Simulation summary

Crystal	System	Method	Remark	N 1s CLS (reference: N bound to 2 C and 1 Hf in gas-phase TEMAHf) [eV]
α-cristobalite-type SiO<sub>2</sub>(101) with a surface NH<sub>2</sub> concentration of 4.9 × 10¹⁸ m⁻²	N atom (in C9H24HfN3; bonded to 2 C and Hf; accepting an H bond from N) of the adsorbed product of the step N-H* + Hf(NEtMe)4 → N-Hf(NEtMe)3* + HNEtMe, adsorption density 0.61 nm⁻²	HSE06 ΔSCF on r2SCAN+rVV10 geometries	not checked against measurements; one of several forms of this termination; the surface is metastable, as it has a lower form; the product may have lower forms	-0.76